{"compound": "Rh3 Sc2 Si1", "space_group": "R-3m", "method": "DFT-r2SCAN", "shortest Rh–Si distance [Å]": 2.43, "shortest Sc–Rh distance [Å]": 2.76}
{"compound": "Cs1 Fe1 La1 S3", "space_group": "P2_1/m", "method": "r2SCAN+rVV10", "energy above hull (E_hull) [meV/atom]": 68, "cohesive energy [eV/atom]": 4.81, "density [g/cc]": 3.86}
{"compound": "Na1 Rb3 S8 U3", "space_group": "R-3m", "method": "r2SCAN+rVV10", "effective mass of electrons in the (001) plane [mₑ]": 2.9}
{"compound": "Ba11 Cd6 Sb12", "space_group": "C2/m", "method": "r2SCAN+rVV10", "volume per atom [A^3/atom]": 36}
{"compound": "Cu1 Ni2 Zr2", "space_group": "Immm", "method": "DFT-r2SCAN", "absorptive part of the interband relative permittivity at 0.5 eV": 61, "absorptive part of the interband relative permittivity at 0.75 eV": 48, "absorptive part of the interband relative permittivity at 1 eV": 41, "absorptive part of the interband relative permittivity at 1.25 eV": 33, "absorptive part of the interband relative permittivity at 1.5 eV": 30, "absorptive part of the interband relative permittivity at 2 eV": 22}
{"compound": "Ge2 Pd1 Sr1", "space_group": "Cmcm", "method": "DFT-r2SCAN", "volume-normalized absorption cross section of a small nanosphere in water (400–700 nm) [μm²/μm³]": 23, "volume-normalized absorption cross section of a small nanosphere in water (700–1350 nm) [μm²/μm³]": 8.6}
{"compound": "Sc1 Zn4 Zr1", "space_group": "Immm", "method": "DFT-r2SCAN", "3d-projected electron count per Sc site in the occupied bands": 2.1, "centroid of the occupied Sc 3d PDOS (E_F = 0) [eV]": -1.61, "4d-projected electron count per Zr site in the occupied bands": 3.7, "centroid of the occupied Zr 4d PDOS (E_F = 0) [eV]": -1.71, "3d-projected electron count per Zn site in the occupied bands": 9.9, "centroid of the occupied Zn 3d PDOS (E_F = 0) [eV]": -7.27}
{"compound": "YSb3O9", "space_group": "P21/m", "method": "DFT-HSE06", "theoretical bandgap energy [eV]": 3.4}